Computed values

According to r2SCAN, Nb2Ru3Al [P4/mmm] has an enthalpy of formation of -0.51 eV/atom.
At the r2SCAN level, orthorhombic Au5 Sc1 Zn6 [Immm, #71] shows an enthalpy of formation of -0.30 eV/atom.
At the r2SCAN level, K2HF [R-3m] shows an enthalpy of formation of -1.61 eV/atom.
At the r2SCAN level, Y2ScPt3Si4 [P-4m2] shows an enthalpy of formation of -1.10 eV/atom.
At the r2SCAN level, Hf6PdIn2 [P-62m] shows an enthalpy of formation of -0.30 eV/atom.
At the r2SCAN level, tetragonal Ba3 Rh4 Si16 [I4/mmm, #139] shows an enthalpy of formation of -0.38 eV/atom.
At the r2SCAN level, Ca2La2MgTi3O12 [P21/c] shows an enthalpy of formation of -3.48 eV/atom.
According to r2SCAN+rVV10, trigonal Br6 Cd1 Pu1 Rb1 [P3̄1c, #163] has an enthalpy of formation of -1.63 eV/atom.
According to r2SCAN, tetragonal H4 Li2 Rh1 [I4/mmm, #139] has an enthalpy of formation of -0.45 eV/atom.
At the r2SCAN level, TbAl2 [Fd-3m] shows an enthalpy of formation of -0.59 eV/atom.
According to r2SCAN+rVV10, triclinic Cl14 Hf1 K1 [P1, #1] has an enthalpy of formation of -1.00 eV/atom.
At the r2SCAN level, tetragonal Mg5 Ni1 Zn4 [P4/mmm, #123] shows an enthalpy of formation of -0.08 eV/atom.
According to r2SCAN, hexagonal Ca1 Ir1 Mg1 [P6̄2m, #189] has an enthalpy of formation of -0.35 eV/atom.
According to r2SCAN+rVV10, monoclinic Cs2 I6 Na1 Tl3 [C2/m, #12] has an enthalpy of formation of -1.16 eV/atom.
According to r2SCAN+rVV10, orthorhombic Ce2 Cs2 S5 [Cmce, #64] has an enthalpy of formation of -1.90 eV/atom.
At the r2SCAN level, rhombohedral ordered BaHf₀.₅Ti₀.₅S₃ [R3̄m, #166] shows an enthalpy of formation of -2.01 eV/atom.